| crystal | symmetry | method | remark | DOS within ~0.2 eV of E_F [states/eV per atom] | electron spin polarization in an energy window around E_F [%] | maximum atom-resolved spin moment [μB] |
|---|---|---|---|---|---|---|
| Al4FeCr3 | P4/mmm, no. 123 | LDA (VWN) | not the ground state | 0.917 | -14.31 | 2.379 |